Computed values

At the HSE06 level, a neutral missing Hf atom (14-fold site) in trigonal FeHf6Se2 (#157) (vs. pure elements, 27 atoms/cell) (remark: doubtful: it includes the strain energy of another functional's geometry) shows an E_form of 2.3 eV.
According to r2SCAN, P substituting for C in hexagonal AlGaTa4C2 (#187) (1 of 8 replaced) has a D(E) averaged from about 0.4 eV below to about 0.4 eV above E_F of 0.356 states/eV per atom.
At the LDA level, cubic Pt3Ir (#221) shows a D(E) averaged from about 0.4 eV below to about 0.4 eV above E_F of 1.432 states/eV per atom.
According to N12, a neutral missing Pt atom (site 1 of 4) in tetragonal GaPt9Hf2 (#123) (vs. pure elements, 24 atoms/cell) (remark: doubtful: it includes the strain energy of another functional's geometry) has an E_form of 1.8 eV.
At the MS1 level, a neutral Se antisite on the Cd site in monoclinic SnCdPb2Se4 (#10) (vs. pure elements, 32 atoms/cell) (remark: doubtful: it includes the strain energy of another functional's geometry) shows an E_form of 1.8 eV.
At the PBEsol level, monoclinic ZrCaAs2O8 (#12) (remark: doubtful) shows a hole effective mass (harmonic mean over directions) of 2.292 m_0.
According to vdW-DF2, La substituting for Hf (site 1 of 2) in trigonal SnHfS4 (#156) (1 of 6 replaced) (remark: doubtful) has a net magnetic moment of the simulation cell (spin only) of 0.375 Bohr magnetons and a highest spin moment of any atom of 0.066 Bohr magnetons.
At the PET-MAD-S 1.6+D3(BJ) (machine-learned potential) level, a neutral missing Se atom (site 6 of 8) in trigonal TiZrHf2Se8 (#156) (vs. pure elements, 36 atoms/cell) shows an E_form of 3.8 eV.
According to r2SCAN, Ni substituting for Rh (14-fold site) in Y2Rh5As2 (P4/mmm) (1 in 20) has a unit-cell edge length a of 4.192 angstrom, a lattice parameter c of 8.733 angstrom, a mean distance between the dopant and its 14 nearest neighbours of 2.941 angstrom and a relative change in volume per atom of -0.263 %.
At the HSE06 level, orthorhombic GaTl2Zr (#69) shows a calculated energy band gap of 0.0 eV.
At the HISS level, the (10-10) surface plane of trigonal Ru3Nb2Ti (#164) (7.6 Å thick) shows a calculated energy band gap of 0.0 eV.
According to PBEsol, a neutral missing Ir atom (site 1 of 3) in monoclinic Ir3Ru (#12) (supercell size: 32 atoms) has a D(E) averaged from about 0.4 eV below to about 0.4 eV above E_F of 0.949 states/eV per atom.
At the r2SCAN level, cubic NiCu5Se8 (#216) shows a D(E) averaged from about 0.4 eV below to about 0.4 eV above E_F of 0.774 states/eV per atom.
According to PBEsol, the (110) surface plane of tetragonal Al2Zn2Ca (#129) (8.3 Å thick) (remark: doubtful) has a D(E) averaged from about 0.2 eV below to about 0.2 eV above E_F of 0.464 states/eV per atom.
According to r2SCAN+rVV10, a neutral missing In atom (site 4 of 5) in monoclinic Ga3In5As3Sb5 (#8) (vs. pure elements, 32 atoms/cell) (remark: doubtful) has an E_form of 2.3 eV.
According to r2SCAN, the (11-20) surface plane of rhombohedral AlPdMgBa (#160) (11.2 Å thick) has a surface energy γ of 0.7 J/m^2.
At the r2SCAN+SOC level, tetragonal Zn7CuBa2 (#115) shows a formation energy of -0.2 eV per atom.
At the PBEsol level, As substituting for S in tetragonal Li2K2SSe (#99) (1 of 4 replaced) shows a ΔE_sub of 3.1 eV.
At the PBEsol level, monoclinic MgCa3Ge8O20 (#6) shows a volume of 11 Å3/atom.
At the BEEF-vdW level, Ga substituting for In in trigonal InCuLa (#157) (1 of 9 replaced) shows a D(E) averaged from about 0.4 eV below to about 0.4 eV above E_F of 0.723 states/eV per atom.
According to r2SCAN+D4, N substituting for S (site 2 of 4) in monoclinic SrB2S4 (#9) (1 of 24 replaced) (remark: doubtful: the cell isn't fully relaxed) has a net magnetic moment of the simulation cell (spin only) of 1 Bohr magnetons and a highest spin moment of any atom of 0.425 Bohr magnetons.
At the r2SCAN level, the (100) surface of Sc2In3GaN6 (C2/m) (9.6 Å film) shows a mean distance to the closest neighbouring atom of 2.097 angstrom, a height difference between the highest and lowest nuclei in the film of 8.071 angstrom and a minimum interatomic distance of 1.956 angstrom.
At the r2SCAN level, P substituting for Ni in NiTa2O6 (P42/mnm) (1 in 4) shows a unit-cell edge length a of 4.759 angstrom, a lattice parameter c of 9.150 angstrom, a mean distance between the dopant and its 6 nearest neighbours of 2.134 angstrom and a relative change in volume per atom of 2.067 %.
According to HSE06, the (110) surface plane of tetragonal InCaAs (#129) (11.7 Å thick) has a calculated energy band gap of 0.0 eV.